Simulation summary

Within RPBE//r²SCAN+rVV10, the etch reaction CaO(s) + 2 HCl(g) + NH3(g) → CaCl2(NH3)(g) + H2O(g) of crystalline CaO (space group Fm-3m) (remark: only r2SCAN+rVV10 has a lab check's verdict) is found to have an overall reaction energy per atom removed of -0.81 eV.

Within r²SCAN+rVV10, a near-interface V_O at Si(001)/SiO2, interface model 2 (1.4 Å into the Si from interface 1, total charge 0, reaction: Si-Si + H2S → Si-SH + H-Si) (remark: one path at one site in one model; may include a change elsewhere in the stack; not checked against measurements) is found to have an energy of the initial state relative to the neutral site alone and H2S in the gas of 0.49 eV, an energy of the transition state relative to the neutral site alone and H2S in the gas of 1.59 eV and an energy of the final state relative to the neutral site alone and H2S in the gas of -0.04 eV.

Within B3LYP-D4/C-PCM, transition state 1 in the aqueous-phase Si–O scission of the SiO2 model cluster Si(OH)3-OSi(OH)3 by H3PO4 (6 further explicit waters, etchant at 1 mol/L, associative path; at this point: Si-O forms) is found to have a Si-O distance (bond to the leaving group) of 1.631 Å, a magnitude of the imaginary frequency of 149 cm-1, a Si-O distance (forming bond) of 2.289 Å and an angle between the forming bond and the bond to the leaving group of 81 degrees.

A C atom (in a molecule with no bond to the surface; bonded to 3 H and C; one of 2 alike) of intact adsorbed Hf(MeCp)2Me(OMe) on α-cristobalite SiO2(101) with 4.9 Q³ silanols/nm² (coverage 0.61 per nm²) was studied in r²SCAN ΔSCF on r²SCAN+rVV10 geometries (remark: not checked against measurements), where its core-level C 1s binding-energy shift (relative to C bonded to 3 H and C in gaseous Hf(MeCp)2Me(OMe)) equals -0.28 eV.

Within HISS, Ga_Hf near the a-HfO2/a-In3GaZn2O8 interface (5.8 Å into the amorphous HfO2 from interface 2, at a site bonded to 6 O) (remark: one site in one model; a metastable level in HSE06; the same calculation in HSE06 missed its lab check) is found to have a transition level above valence band of amorphous In3GaZn2O8 (0/-1) of 1.51 eV.

Rh(hfac)(CO)2 adsorbed on Rh(211) precovered with 4.5 Si per nm² (1.78 nm² cell, hfac: hexafluoroacetylacetonate) was studied in optB88-vdW//rev-vdW-DF2 (remark: the same calculation in rev-vdW-DF2 missed its lab check on clean surfaces), where its adsorption energy (negative if bound) equals -3.33 eV.

An O atom (bonded to 5 In at 2.23 to 2.56 Å) in amorphous In-Ga oxide (In:Ga = 3:1) (defect-free, quenched sample 5) was studied in LAK on r²SCAN geometries (remark: such values missed their lab check; a learned potential made the glass), where its quadrupole coupling C_Q of ¹⁷O equals -1.34 MHz.

Within HSE06 on r²SCAN+rVV10 geometries, In/La co-doped zinc-blende AlN (8.33% In and 8.33% La, as fractions of cation sites) (stress-free, one quasi-random Al40In4La4N48 cell) (remark: not checked against measurements) is found to have an energy relative to the wurtzite phase of 50.0 meV per formula unit.

Within r²SCAN, C on Si's site with added H near the interface of SiO2 on 4H-SiC(11-20) (0.9 Å into the 4H-SiC from interface 1) (remark: one site in one model; the same calculation in HSE06 missed its lab check) is found to have a transition level above valence band of 4H-SiC (+1/-1) of 1.24 eV.

The (Nb_Sn–Zn_Sn) defect complex in rutile tin(IV) oxide (charge +1, spin 1, about C1 symmetry, nucleus: O with 2 Sn at 2.20 to 2.21 Å and 1 Zn at 2.22 Å, 2.88 Å from the atom with the most spin) was studied in HSE06, where its isotropic ¹⁷O hyperfine coupling a equals -25.3 MHz, its axial ¹⁷O hyperfine coupling b (A∥ = a + 2b) equals -66.7 MHz, its quadrupole coupling eQVzz/h of ¹⁷O equals -13.7 MHz, its field-gradient asymmetry η equals 0.05, its net spin on the atom (in its Voronoi cell) equals 0.931 electrons and its net s spin on the atom (in its PAW sphere) equals 0.013 electrons.

A Ga atom (with a share of the trapped electrons; neighbours O at 1.83, 2.02 and 2.05 Å; nearest metal Zn at 2.37 Å; 1.56 Å from the defect) at an O vacancy holding one H (charge -1; as H on metal; the missing O was bonded to 2 Ga and 1 Zn; nearest metals Ga at 1.6 Å, Zn at 1.7 Å, Ga at 1.9 Å, Ga at 2.9 Å and Zn at 3.4 Å) in amorphous phase of In-Ga-Zn-O with 1:3:2 cation stoichiometry was studied in r²SCAN (remark: such values missed their lab check; a learned potential made the glass; it may ionize in a larger cell; metals trap two of the electrons, and in HSE06 such forms are almost never as stable as charge +1), where its quadrupole coupling C_Q of ⁷¹Ga equals -43.1 MHz and its field-gradient asymmetry η equals 0.17.

The (Y_Hf–Zr_Hf) defect complex in ferroelectric orthorhombic hafnium dioxide (charge +1, spin 1, about C1 symmetry, nucleus: O with 2 Hf at 2.10 to 2.14 Å, 1 O at 2.31 Å and 1 Y at 2.37 Å, 4.39 Å from the atom with the most spin) was studied in DD-PBE0 on HSE06 geometries (remark: the electron may be partly the host's own), where its isotropic ¹⁷O hyperfine coupling a equals -24.7 MHz, its axial ¹⁷O hyperfine coupling b (A∥ = a + 2b) equals -44.6 MHz, its quadrupole coupling eQVzz/h of ¹⁷O equals -9.43 MHz and its net spin on the atom (in its Voronoi cell) equals 0.568 electrons.

Within PBEsol, a 2-atom Ti cluster on the hydroxylated α-Al2O3(0001) surface (bridging OH density 15.3 nm⁻²) (lowest form found, including any reaction with the surface) (remark: the same calculation in r2SCAN+rVV10 missed its lab check; it reacts with the surface, and a lower structure may well be missing) is found to have an energy per atom relative to the bulk metal of 0.69 eV and a binding energy per atom against free atoms (positive if bound) of 5.13 eV.

the reaction Ru(Me-amd)2(CO)2* → Ru(Me-amd)2(CO)* + CO* on Ru(0001) precovered with 5.0 H per nm² (1.59 nm² cell, Me-amd: N,N'-dimethylacetamidinate) was studied in RPBE//rev-vdW-DF2 (remark: the search may have missed a lower arrangement of the layer), where its activation barrier from the adsorbed reactant equals 0.26 eV and its energy of the transition state relative to the gas-phase reactant equals -0.25 eV.

Within rev-vdW-DF2, an ordered monolayer of the phosphonic acid C12H11O3P (R-PO(OH)2 → RPO3H* + ½ H2, R = biphenyl-4-yl) on clean (110) facet of RuAl (remark: not checked against measurements; r2SCAN+rVV10's magnetism here may be an artefact; a small difference, which magnifies errors) is found to have a reaction energy per added molecule (on going from 3.19 to 3.99 per nm², negative if favourable) of -2.5 eV.

Within r²SCAN+rVV10//rev-vdW-DF2, the reaction TaCl* → Ta* + Cl* on Si-terminated TaSi2(10-12) precovered with 15.7 Si per nm² (1.53 nm² cell) (remark: the same calculation in rev-vdW-DF2 missed its lab check on clean surfaces' barriers; an adsorbed state may be short-lived; the layer has a lower arrangement that the search missed; the surface itself rearranges; the layer rearranges into a higher form than its reference, and a lower one may exist; the layer is metastable; only an estimate, as no saddle converged) is found to have an activation barrier from the adsorbed reactant of 1.11 eV.

Within rev-vdW-DF2, one magnesium atom incorporated on the titanium sublattice of Ti5Si3 at 1.1 Å below the Si/Ti-terminated (0001) face (remark: this method missed its lab check on pure metals) is found to have a substitution energy (Mg taken from solid Mg, Ti returned to solid Ti) of 1.53 eV and a segregation energy (from the like site 3.8 Å deep, negative if this site is favored) of -0.07 eV.

Zr_i in monoclinic zirconium oxide (space group P21/c, No. 14) (net spin 0 μB at charge +2 and 1 μB at charge +1) was studied in r²SCAN (remark: this method missed its lab check), where its transition level above valence band (+2/+1) equals 3.22 eV and its transition level below conduction band (+2/+1) equals 0.93 eV.

An F atom (in F5W; bonded to W; F-W 1.86 Å; one of 4 alike) of the adsorbed product of the step S-H* + WF6 → S-WF5* + HF on zinc-blende ZnS(110), with one H2S for each top Zn, a third of them split into SH and H (coverage 0.82 per nm²) was studied in HSE06 ΔSCF on r²SCAN+rVV10 geometries (remark: not checked against measurements; the surface is metastable, as it has a lower form; the product may have lower forms; less sure, as electrons probably drifted into a level that the hole pulls down), where its core-level F 1s binding-energy shift (relative to F bonded to W in gaseous WF6) equals -3.41 eV.

Within r²SCAN+rVV10, a gain peak (mostly the Si-H stretch of SiH2 bonded to Cl and Ge) in the infrared difference spectrum (after less before, reacting groups only, field normal to the surface, 20 cm-1 line width) of the step SiH2Cl2(g) → SiH2Cl* + Cl* (at neighbouring atoms of two dimers in one row (bare Ge and bare Ge)) on Si(001)-(2×1) slab with the remaining surface sites passivated by hydrogen (2.4 nm² cell) (remark: not checked against measurements; the product may have lower forms) is found to have an infrared intensity gained (per cell, as that of one line of the same height) of 20 km/mol.

the gas-phase dissociation Sb(OH)(OiPr)2⁻ → Sb(OiPr)2⁻ + OH was studied in ωB97M-V//ωB97X-D3(BJ) (remark: not checked against measurements), where its dissociation energy at 0 K equals 2.90 eV.

Within detailed balance with unit sticking on r²SCAN+rVV10//rev-vdW-DF2, HCN* on Ir(100) (remark: the same calculation in rev-vdW-DF2 missed its lab check on binding energies) is found to have a log10 of the desorption rate constant in s⁻¹ (200 °C) of -9.1, a log10 of the desorption rate constant in s⁻¹ (300 °C) of -4.5 and a log10 of the desorption rate constant in s⁻¹ (400 °C) of -1.3.

The reaction C2H5* + H* → C2H6(g) (recombinative desorption) at two bonded surface atoms (Ga-C2H5 and As-H) on otherwise clean 2×2 reconstruction of the GaAs(111)A face (1.66 nm² cell) was studied in rev-vdW-DF2//r²SCAN+rVV10 (remark: not checked against measurements), where its reaction energy (to the separated products) equals -0.59 eV, its reaction energy (to the adsorbed products, before desorption) equals -0.78 eV and its desorption energy of the gaseous product equals 0.19 eV.

Within harmonic transition-state theory on optB88-vdW//rev-vdW-DF2, the reaction Al(N(CH3)2)3Cl* → Al(N(CH3)2)2Cl* + N(CH3)2* on Al/Cu-terminated θ-CuAl2(101) (remark: the same calculation in rev-vdW-DF2 missed its lab check on barriers; the surface itself rearranges; the barrier may be too low, as DFT didn't follow the whole path) is found to have a log10 of the forward rate constant in s⁻¹ (200 °C) of 11.7, a log10 of the forward rate constant in s⁻¹ (300 °C) of 11.9, a log10 of the forward rate constant in s⁻¹ (400 °C) of 12.1 and a log10 of the backward rate constant in s⁻¹ (300 °C, per site at unit coverages) of 6.5.